First-principles data

Crystal  Space group  System  Theory  Remark  Bulk modulus B [GPa]  expt.
Mg  C2/m  -  EAM (force field)  -  37  Mg (P63/mmc): bulk modulus 35.6 GPa (isothermal)
Sn3S2Se  P-3m1, No. 164  -  PBEsol  -  59  -
silver copper aluminum selenide (AgCuAl2Se4)  I-4, No. 82  -  MACE-MPA-0+D3(BJ) (machine-learned potential)  -  65  -
ZnSe  I-4m2  on the lattice of MnSe  MACE-MPA-0+D3(BJ) (machine-learned potential)  doubtful  37  unstrained ZnSe (F-43m): bulk modulus 64.57 GPa
HfZr2C2N  P3m1, No. 156  -  PET-OMAD-S (machine-learned potential)  -  230  -
AlB4N5  R3m, No. 160  -  GFN1-xTB (tight binding)  -  292  -
ordered Sn0.5Ge0.5  P63mc, No. 186  -  PBE  -  47  -
CuPt-ordered InP0.5As0.5  R3m, No. 160  -  GFN1-xTB (tight binding)  -  60  -
indium arsenide (InAs)  Pa-3, No. 205  -  RPBE  -  44  InAs (F-43m): bulk modulus 59.1 GPa (300 K, average of literature values)
HfWTa2Si4  Pm  -  PET-OMat-S (machine-learned potential)  -  195  -
Ir-Al compound IrAl3  P-6m2, No. 187  -  PET-OMAD-S (machine-learned potential)  -  114  -
1T-SnSSe  -  -  PET-MAD-S 1.6+D3(BJ) (machine-learned potential)  -  38  -